Zr2PS2 [R-3m, #166] by r2SCAN+rVV10 => nearest-neighbour bond length d(Zr–S) 2.57 Å, nearest-neighbour bond length d(Zr–P) 2.64 Å
MgRh5Ga4 [P4/mmm, #123] by r2SCAN meta-GGA => nearest-neighbour bond length d(Rh–Ga) 2.53 Å, nearest-neighbour bond length d(Mg–Rh) 2.70 Å
K2Pr4O2Cl9 [P21/m, #11] by r2SCAN+rVV10 => nearest-neighbour bond length d(Pr–O) 2.33 Å, nearest-neighbour bond length d(Pr–Cl) 2.87 Å, nearest-neighbour bond length d(K–Cl) 2.98 Å
Ba6La2Ga4O15 [Cc] by r2SCAN meta-GGA => nearest-neighbour bond length d(Ga–O) 1.81 Å, nearest-neighbour bond length d(La–O) 2.39 Å, nearest-neighbour bond length d(Ba–O) 2.55 Å
Na2SrVO(PO4)2 [Pnma, #62] by r2SCAN+U => nearest-neighbour bond length d(P–O) 1.52 Å, nearest-neighbour bond length d(V–O) 1.61 Å, nearest-neighbour bond length d(Na–O) 2.26 Å, nearest-neighbour bond length d(Sr–O) 2.40 Å
Rb2TlMo3F12 [C2/m, #12] by r2SCAN+U => nearest-neighbour bond length d(Mo–F) 2.01 Å, nearest-neighbour bond length d(Rb–F) 2.62 Å, nearest-neighbour bond length d(Tl–F) 2.76 Å
Sr2PdO4 [I4/mmm, #139] by r2SCAN meta-GGA => nearest-neighbour bond length d(Pd–O) 1.97 Å, nearest-neighbour bond length d(Sr–O) 2.43 Å
C14H26N2O8 [C2, #5] by r2SCAN+rVV10 => nearest-neighbour bond length d(H–N) 1.04 Å, nearest-neighbour bond length d(H–O) 1.05 Å, nearest-neighbour bond length d(C–H) 1.09 Å, nearest-neighbour bond length d(C–O) 1.23 Å